Calculated properties

amorphous multicomponent oxide with In, Ga and Zn cations in a mole ratio of 10:1:1, O atom (bonded to 4 In; 3.96 Å from the defect) at an O vacancy (charge 0; the missing O was bonded to 4 In; nearest metals In at 1.7 Å, In at 2.3 Å, In at 2.6 Å, In at 2.7 Å and Ga at 3.4 Å) by HSE06 on r2SCAN geometries (remark: such values missed their lab check; a learned potential made the glass; it may ionize in a larger cell; the sign means little, as η is near 1) → ¹⁷O NMR quadrupolar coupling parameter C_Q 2.46 MHz
gaseous n-C3F7OCH3, name: heptafluoropropyl methyl ether by r2SCAN-D4//ωB97X-D3(BJ) (remark: this method's mean absolute error is over its lab check's limit) → VIE 11.48 eV
Zr_W defect in a free-standing 2H-WTe2 monolayer by DFT-HSE06 (remark: the spin is unsure; such sites, shapes and spins missed their lab check) → total magnetic moment (spin only) in charge state +1 3 μ_B, total magnetic moment (spin only) in charge state 0 2 μ_B
the Si adatom on Si-terminated MnP-type RhSi(001), ideal cut, lowest-energy termination by DFT-r2SCAN (remark: this method missed its lab check on pure metals' adatoms; its lowest form is Si vacancy plus 2 × Si adatom; a lower path may exist; a lower form of the defect may exist; this ideal face wouldn't be stable in equilibrium) → migration barrier perpendicular to [010] 1.11 eV, saddle-point energy for hopping across [010], referenced to the unreconstructed defect 0.98 eV